Simulation summary

Task: estimate the PBEsol on r²SCAN geometries result for the Ag_Al defect in V2AlC [P63/mmc, no. 194] (remark: not checked against measurements).
Answer: solution energy of Ag relative to bulk Ag and bulk Al 1.16 eV

Q: What does HSE06 give for N on O's site next to Zr on Al's site in α-Al2O3 [R-3c] (charge +1, spin 1/2, about C1 symmetry, nucleus: O with 4 Al at 1.87 to 2.00 Å, 2.73 Å from the atom with the most spin)?
A: The principal component of A(¹⁷O) with the smallest absolute value is -1.03 MHz, the principal component of A(¹⁷O) with the second-largest magnitude is -1.05 MHz, the oxygen-17 hyperfine interaction tensor eigenvalue farthest from zero is -11.2 MHz and the core spin-polarisation contribution to A_iso(¹⁷O) is 2.49 MHz.

Task: estimate the DD-PBE0 on HSE06 geometries result for the Zr_Hf–O_i pair in ferroelectric orthorhombic HfO2 (charge -1, spin 1/2, about C1 symmetry, nucleus: Hf with 8 O at 2.02 to 2.88 Å, 2.88 Å from the atom with the most spin) (remark: this charge is never the stable one; the electron may be partly the host's own).
Answer: spin density integrated over the atom's Voronoi cell -0.008 electrons

Q: What does ωB97X-D3(BJ) give for the gas-phase oxidative addition Ru(C2H5)Cp(CO) + HF → RuH(C2H5)CpF(CO) (remark: a species has a lower, rearranged form; the path may end in a higher isomer of the product)?
A: The interatomic distance of the former F–H bond in the product is 3.25 Å, the Mayer's bond order for the ruptured fluorine-hydrogen bond in the reaction product is 0.00, the r_Ru–F (new bond, product geometry) is 2.00 Å, the Mayer bond order of the new Ru-F bond in the product is 0.67, the r_Ru–H (new bond, product geometry) is 1.56 Å and the Mayer bond order of the new Ru-H bond in the product is 0.77.

Q: What does DD-r²SCAN give for the Mg_Si–P_C pair in 4H-SiC (on the quasi-cubic site of C and the quasi-cubic site of Si, net spin 2 μB at charge +1 and 1 μB at charge 0) (remark: the spin is unsure; such values missed their lab check)?
A: The full width at half maximum of the emission band at 0 K for electron capture at charge +1 is 0.40 eV.

Task: estimate the HSE06 result for F on O's site next to Ge on Y's site in cubic Y2O3 [Ia-3] (charge -1, spin 1/2, on the Y site with 6 O at a mean 2.28 Å, about C1 symmetry, nucleus: O with 3 Y at 2.13 to 2.22 Å, 3.39 Å from the atom with the most spin).
Answer: principal component of A(¹⁷O) with the smallest absolute value -8.92 MHz, principal component of A(¹⁷O) with the second-largest magnitude -8.99 MHz, oxygen-17 hyperfine interaction tensor eigenvalue farthest from zero -14.5 MHz and core spin-polarisation contribution to A_iso(¹⁷O) 1.25 MHz

Task: estimate the r²SCAN with HSE06 band edges result for the Sb_Zn defect in MgZnO2 [Pmc21, no. 26] (alloy with an ordered atomic arrangement) (remark: an unsure finite-size correction; such peaks were too low in GaN).
Answer: emission peak energy for radiative electron capture in charge state +3 0.98 eV

Task: estimate the r²SCAN ΔSCF on HSE06 geometries result for an O atom (bonded to 2 Si at 1.62 to 1.66 Å with an angle of 136°; 5.9 Å from the defect's centre; 0.2 Å into the amorphous SiO2 from the interface) at interstitial H (charge -1; 0.3 Å into the Si from the interface) in a stack of SiO2/Si(110) (remark: atoms' shifts narrowly missed their lab check; one small model of the interface).
Answer: E_B(O 1s, with defect) − E_B(O 1s, same atom without defect) -0.22 eV

Q: What does HISS give for an O vacancy with added 2 H near the interface of Al2SiO5 on GaN(0001) (0.8 Å into the amorphous Al2SiO5 from interface 1, the Ga face, (0001), of GaN against Al2SiO5) (remark: one site in one model; a metastable level in HSE06; the passivant doesn't stay bonded at the defect; its depth differs with its charge; the same calculation in HSE06 missed its lab check)?
A: The E_t − E_v (+4/+3), GaN is 2.66 eV and the E_t − E_v (+3/+2), GaN is 0.73 eV.

Task: estimate the RPBE//r²SCAN+rVV10 result for the reaction OH* + HCOOH → O2CH* + H2O (surface group's replacement) on hydroxylated bixbyite In2O3(111) surface with a bridging OH density of 3.4 nm⁻² (surface cell area 1.78 nm²) (remark: not checked against measurements; the product isn't quite the equation's).
Answer: reaction energy from separated reactants to separated products -0.44 eV, E(adsorbed products) − E(separated reactants), before desorption -0.50 eV and energy cost of desorbing the gaseous product from the surface 0.06 eV

Task: estimate the PBEsol result for an uncharged 180° domain wall in a CuInP2S6-type monolayer of CuYP2S6 (started between two rows of mobile ions, two walls per 2 cells) (remark: not checked against measurements; the wall may be at a saddle, and functionals differ widely).
Answer: domain wall energy (negative if stripe domains are favored) -7.89 meV/Å and peak polar displacement between the walls normalised to that of the uniformly polarised layer 1.06

Q: What does r²SCAN on HSE06 geometries give for the Mn_Ga defect in InGaZnO4 [P2/m, no. 10] (Ga and Zn ordered in rows, charge -1, spin 5/2, about Cs symmetry, nucleus: Mn with 5 O at 2.06 to 2.27 Å, part of the defect and with the most spin) (remark: not checked against measurements; rough, as it's sensitive to the k-mesh; the sign means little, as η is near 1)?
A: The e²Qq/h (⁵⁵Mn) is -12.3 MHz.